{"formula": "ordered Co2NiAl0.5In2.5", "sg": "#139", "xc": "PBEsol", "lowest optical phonon at the zone centre (negative if imaginary) [cm⁻¹]": 89.88}
{"formula": "GaSbO4", "sg": "C2/m", "case": "on the lattice of ScSbO4", "xc": "r2SCAN", "lowest optical phonon at the zone centre (negative if imaginary) [cm⁻¹]": 80.95, "mean electronic relative permittivity": 4.138, "long-wavelength refractive index (mean over directions)": 2.034}
{"formula": "Zr2AlN", "sg": "#166", "case": "on the lattice of Zr2InN", "xc": "r2SCAN", "lowest optical phonon at the zone centre (negative if imaginary) [cm⁻¹]": 123.1}
{"formula": "MgRhCuIn", "sg": "#47", "xc": "MACE-MPA-0 (machine-learned potential)", "lowest optical phonon at the zone centre (negative if imaginary) [cm⁻¹]": 60.25}
{"formula": "SnHfSi2O7", "sg": "C2", "xc": "SevenNet-0 (machine-learned potential)", "lowest optical phonon at the zone centre (negative if imaginary) [cm⁻¹]": 38.13}
{"formula": "AgAlSeTe", "sg": "#24", "xc": "PET-OMat-S (machine-learned potential)", "lowest optical phonon at the zone centre (negative if imaginary) [cm⁻¹]": 24.41, "mean lattice thermal conductivity at 300 K [W/(m K)]": 0.624, "mean lattice thermal conductivity at 300 K with a single isotope of each element [W/(m K)]": 0.625}
{"formula": "ordered Rb0.5K1.5NaAs", "sg": "#156", "case": "-3% uniaxial strain along [11-20], other dimensions held", "xc": "HSE06", "lowest optical phonon at the zone centre (negative if imaginary) [cm⁻¹]": 49.99}
{"formula": "HfSnS4", "sg": "#156", "xc": "r²SCAN+D3(BJ)", "lowest optical phonon at the zone centre (negative if imaginary) [cm⁻¹]": 21.98}
{"formula": "ZnZrNi2", "sg": "#123", "case": "on the lattice of MgZrNi2", "xc": "PBEsol", "lowest optical phonon at the zone centre (negative if imaginary) [cm⁻¹]": 111.3}
{"formula": "Y2CoRu3P4", "sg": "#21", "case": "+1% biaxial strain in the (001) plane", "xc": "r2SCAN", "lowest optical phonon at the zone centre (negative if imaginary) [cm⁻¹]": 99.34}
{"formula": "Ca2RhAgN", "sg": "#123", "xc": "HSE06", "lowest optical phonon at the zone centre (negative if imaginary) [cm⁻¹]": 44.68}
{"formula": "SrTiIrIn", "sg": "F-43m", "xc": "N12", "lowest optical phonon at the zone centre (negative if imaginary) [cm⁻¹]": 103.8, "birefringence (extraordinary less ordinary index)": 0.000}